Calculated properties

r2SCAN + SOC run on HfSnSi2O7 [C2], holes finished: Seebeck coefficient (1e+18 cm⁻³ doping, 300 K) = 673 μV K⁻¹, Seebeck coefficient (1e+19 cm⁻³ doping, 300 K) = 475 μV K⁻¹, Seebeck coefficient (1e+20 cm⁻³ doping, 300 K) = 281 μV K⁻¹, Seebeck coefficient (1e+21 cm⁻³ doping, 300 K) = 112 μV K⁻¹
HSE06 + SOC run on InNbO4 [Pnc2], electrons finished: Seebeck coefficient (1e+18 cm⁻³ doping, 300 K) = -726 μV K⁻¹, Seebeck coefficient (1e+19 cm⁻³ doping, 300 K) = -528 μV K⁻¹, Seebeck coefficient (1e+20 cm⁻³ doping, 300 K) = -333 μV K⁻¹, Seebeck coefficient (1e+21 cm⁻³ doping, 300 K) = -155 μV K⁻¹
r2SCAN + SOC run on CaHBr (calcium hydride bromide) [P4/nmm], holes finished: Seebeck coefficient (1e+18 cm⁻³ doping, 300 K) = 533 μV K⁻¹, Seebeck coefficient (1e+19 cm⁻³ doping, 300 K) = 337 μV K⁻¹, Seebeck coefficient (1e+20 cm⁻³ doping, 300 K) = 158 μV K⁻¹, Seebeck coefficient (1e+21 cm⁻³ doping, 300 K) = 75 μV K⁻¹
HSE run on ErH3 (erbium(III) hydride) [P-3c1], electrons finished: Seebeck coefficient (1e+18 cm⁻³ doping, 300 K) = -282 μV K⁻¹, Seebeck coefficient (1e+19 cm⁻³ doping, 300 K) = -185 μV K⁻¹, Seebeck coefficient (1e+20 cm⁻³ doping, 300 K) = -56 μV K⁻¹
r2SCAN + SOC run on rock salt hafnium(IV) carbide, holes (remark: The undoped crystal's own electrons and holes change the coefficient by 10 μV/K or more up to 10²¹ per cm³ at 300 K, up to 10²¹ at 600 K and up to 10²¹ at 900 K, and the second set's often at heavier doping and lower temperature too. Those values, of which some even have their sign reversed, hang on the overlap, and on giving electrons and holes the same relaxation time. r2SCAN can close a real gap. HSE06 gives these bands no gap) finished: Seebeck coefficient (1e+18 cm⁻³ doping, 300 K) = -11 μV K⁻¹, Seebeck coefficient (1e+19 cm⁻³ doping, 300 K) = -11 μV K⁻¹, Seebeck coefficient (1e+20 cm⁻³ doping, 300 K) = -11 μV K⁻¹, Seebeck coefficient (1e+21 cm⁻³ doping, 300 K) = -6 μV K⁻¹
r2SCAN + SOC run on NaMgBO3 [C2/c], electrons finished: Seebeck coefficient (1e+18 cm⁻³ doping, 300 K) = -399 μV K⁻¹, Seebeck coefficient (1e+19 cm⁻³ doping, 300 K) = -209 μV K⁻¹, Seebeck coefficient (1e+20 cm⁻³ doping, 300 K) = -66 μV K⁻¹
r2SCAN + SOC run on Rb3(B12H12)Cl [R-3m], holes (remark: The holes are so heavy that they may hop rather than move in bands, which the calculation assumes) finished: Seebeck coefficient (1e+18 cm⁻³ doping, 300 K) = 749 μV K⁻¹, Seebeck coefficient (1e+19 cm⁻³ doping, 300 K) = 550 μV K⁻¹, Seebeck coefficient (1e+20 cm⁻³ doping, 300 K) = 353 μV K⁻¹, Seebeck coefficient (1e+21 cm⁻³ doping, 300 K) = 161 μV K⁻¹
HSE06 + SOC run on BaS3O9 [P21], holes (remark: The holes are so heavy that they may hop rather than move in bands, which the calculation assumes) finished: Seebeck coefficient (1e+18 cm⁻³ doping, 300 K) = 792 μV K⁻¹, Seebeck coefficient (1e+19 cm⁻³ doping, 300 K) = 594 μV K⁻¹, Seebeck coefficient (1e+20 cm⁻³ doping, 300 K) = 395 μV K⁻¹, Seebeck coefficient (1e+21 cm⁻³ doping, 300 K) = 191 μV K⁻¹
HSE06 + SOC run on HgC12N6H8Br2 [P-1], holes finished: Seebeck coefficient (1e+18 cm⁻³ doping, 300 K) = 629 μV K⁻¹, Seebeck coefficient (1e+19 cm⁻³ doping, 300 K) = 431 μV K⁻¹, Seebeck coefficient (1e+20 cm⁻³ doping, 300 K) = 238 μV K⁻¹, Seebeck coefficient (1e+21 cm⁻³ doping, 300 K) = 71 μV K⁻¹
r2SCAN + SOC run on Ba3In(BO3)3 [R-3], holes (remark: The holes are so heavy that they may hop rather than move in bands, which the calculation assumes) finished: Seebeck coefficient (1e+18 cm⁻³ doping, 300 K) = 798 μV K⁻¹, Seebeck coefficient (1e+19 cm⁻³ doping, 300 K) = 600 μV K⁻¹, Seebeck coefficient (1e+20 cm⁻³ doping, 300 K) = 401 μV K⁻¹, Seebeck coefficient (1e+21 cm⁻³ doping, 300 K) = 203 μV K⁻¹
r2SCAN + SOC run on TeSe2 [P-3m1], holes (remark: The undoped crystal's own electrons and holes change the coefficient by 10 μV/K or more up to 10¹⁹ per cm³ at 300 K, up to 10²⁰ at 600 K and up to 10²⁰ at 900 K, and the second set's often at heavier doping and lower temperature too. Those values hang on the gap, and on giving electrons and holes the same relaxation time. r2SCAN usually makes a gap too narrow. HSE06 gives these bands a gap of 0.15 eV) finished: Seebeck coefficient (1e+18 cm⁻³ doping, 300 K) = 98 μV K⁻¹, Seebeck coefficient (1e+19 cm⁻³ doping, 300 K) = 314 μV K⁻¹, Seebeck coefficient (1e+20 cm⁻³ doping, 300 K) = 181 μV K⁻¹, Seebeck coefficient (1e+21 cm⁻³ doping, 300 K) = 74 μV K⁻¹
r2SCAN + SOC run on KTlO [C2/m], holes finished: Seebeck coefficient (1e+18 cm⁻³ doping, 300 K) = 629 μV K⁻¹, Seebeck coefficient (1e+19 cm⁻³ doping, 300 K) = 431 μV K⁻¹, Seebeck coefficient (1e+20 cm⁻³ doping, 300 K) = 238 μV K⁻¹, Seebeck coefficient (1e+21 cm⁻³ doping, 300 K) = 86 μV K⁻¹
HSE06 + SOC run on Li3Ba2TaN4 [C2/c], electrons finished: Seebeck coefficient (1e+18 cm⁻³ doping, 300 K) = -631 μV K⁻¹, Seebeck coefficient (1e+19 cm⁻³ doping, 300 K) = -433 μV K⁻¹, Seebeck coefficient (1e+20 cm⁻³ doping, 300 K) = -240 μV K⁻¹, Seebeck coefficient (1e+21 cm⁻³ doping, 300 K) = -75 μV K⁻¹
HSE06 + SOC run on AlGeTe [R-3m], holes finished: Seebeck coefficient (1e+18 cm⁻³ doping, 300 K) = 380 μV K⁻¹, Seebeck coefficient (1e+19 cm⁻³ doping, 300 K) = 195 μV K⁻¹, Seebeck coefficient (1e+20 cm⁻³ doping, 300 K) = 64 μV K⁻¹
HSE06 + SOC run on HfPtSi [Pnma], holes finished: Seebeck coefficient (1e+18 cm⁻³ doping, 300 K) = -10 μV K⁻¹, Seebeck coefficient (1e+19 cm⁻³ doping, 300 K) = -8 μV K⁻¹, Seebeck coefficient (1e+20 cm⁻³ doping, 300 K) = 12 μV K⁻¹, Seebeck coefficient (1e+21 cm⁻³ doping, 300 K) = 51 μV K⁻¹
HSE06 + SOC run on laurionite-type strontium hydroxide iodide, holes finished: Seebeck coefficient (1e+18 cm⁻³ doping, 300 K) = 678 μV K⁻¹, Seebeck coefficient (1e+19 cm⁻³ doping, 300 K) = 479 μV K⁻¹, Seebeck coefficient (1e+20 cm⁻³ doping, 300 K) = 282 μV K⁻¹, Seebeck coefficient (1e+21 cm⁻³ doping, 300 K) = 82 μV K⁻¹